o-hafnium oxide (Pca21, #29), magnesium-for-hafnium substitution neighboring a magnesium-for-hafnium substitution (Mg_{Hf}–Mg_{Hf}), charge -1, spin 1/2, about C1 symmetry; HSE06 hybrid DFT (remark: this charge is never the stable one; the electron may be partly the host's own); net spin on all the Hf atoms: 0.00 electrons; net spin on all the Mg atoms: 0.01 electrons; net spin on all the O atoms: 0.99 electrons
hafnon (hafnium silicate), antisite silicon on the hafnium sublattice neighboring a titanium-for-hafnium substitution (Si_{Hf}–Ti_{Hf}), charge +1, spin 1/2, about C1 symmetry; HSE06 hybrid DFT; net spin on all the Hf atoms: -0.01 electrons; net spin on all the O atoms: 1.03 electrons; net spin on all the Si atoms: -0.02 electrons; net spin on all the Ti atoms: 0.00 electrons
hexagonal La2O3 (P-3m1), Hf on La's site next to a vacancy of O, charge -3, spin 1, on the O site with 4 La at a mean 2.39 Å, about Cs symmetry; HSE06 hybrid DFT (remark: the ground state is unsure); net spin on all the Hf atoms: 0.10 electrons; net spin on all the La atoms: 1.32 electrons; net spin on all the O atoms: 0.58 electrons
ordered Hf0.5Zr0.5O2 (Pc, #7), lanthanum-for-zirconium substitution neighboring a lanthanum-for-zirconium substitution (La_{Zr}–La_{Zr}), polar orthorhombic phase, Hf and Zr in alternate (001) planes, charge -1, spin 1/2, about C1 symmetry; r2SCAN on HSE06 geometries (remark: this charge is never the stable one); net spin on all the Hf atoms: 0.00 electrons; net spin on all the La atoms: 0.04 electrons; net spin on all the O atoms: 0.99 electrons; net spin on all the Zr atoms: -0.02 electrons
α-quartz silica, hafnium-for-silicon substitution neighboring a magnesium-for-silicon substitution (Hf_{Si}–Mg_{Si}), charge -1, spin 1/2, about C1 symmetry; r2SCAN on HSE06 geometries (remark: HSE06, which gave the structure, may spread the hole too far); net spin on all the Hf atoms: 0.00 electrons; net spin on all the Mg atoms: -0.01 electrons; net spin on all the O atoms: 1.01 electrons; net spin on all the Si atoms: 0.00 electrons
cubic yttrium oxide, hafnium-for-yttrium substitution neighboring a nitrogen-for-oxygen substitution (Hf_{Y}–N_{O}), charge -1, spin 1/2, on the Y site with 6 O at a mean 2.28 Å, about C1 symmetry; PBEsol on HSE06 geometries; net spin on all the Hf atoms: 0.01 electrons; net spin on all the N atoms: 0.00 electrons; net spin on all the O atoms: 0.41 electrons; net spin on all the Y atoms: 0.59 electrons